Calculated properties

| crystal | system | theory | remark | d_min(C_molecule–W_surface) [Å] | z(W, precursor) − z(top heavy atom, undisturbed layer) [Å] | net charge of the adsorbed molecule by Bader charge analysis [e] |
|---|---|---|---|---|---|---|
| pristine W(110) | W(CO)6 adsorbed on a full inhibitor layer of (dimethylamino)trimethylsilane (bound by SiMe3(NMe2) → SiC5H14N* + ½ H2; 2.0 per nm²), less one molecule per cell,, slab cell with a surface area of 1.48 nm² | r2SCAN+rVV10 | the adsorbed molecule has taken so much charge that it has all but reacted | 2.10 | -2.3 | -3.68 |